YNiGa (space group Pnma) by r2SCAN with spin-orbit coupling -> E_inv (r2SCAN, negative for inverted bands) -1.16 eV
HfGeTe3 (space group Pnma) by r2SCAN with spin-orbit coupling -> E_inv (r2SCAN, negative for inverted bands) 0.62 eV